{"compound": "a free-standing (001) film of 10 cation layers cut from rutile (P42/mnm) TiO2", "system": "2×2 cell, with 8 HF taken up on each face per 84 Å² cell", "method": "r2SCAN+rVV10", "remark": "not checked against measurements", "surface stress f along the 9.17 Å cell axis (f > 0 for tension) [N/m]": -1.59, "surface stress perpendicular to the 9.17 Å cell edge (tensile positive) [N/m]": -0.33, "shear surface stress along the 9.17 Å cell edge (absolute value) [N/m]": 0.00}